Computed values

Q: What does r²SCAN+SOC give for a neutral H interstitial in Al4Hf2ZrC6 [R-3m] (52-atom cell, from the pure elements) (remark: doubtful: it includes the strain energy of another functional's geometry)?
A: The E_form is -0.12 eV.

Q: What does BLYP give for the (110) face of LaNiBi [F-43m, #216] (9.4 Å thick film)?
A: The calculated minimum vertical band gap is 0.265 eV.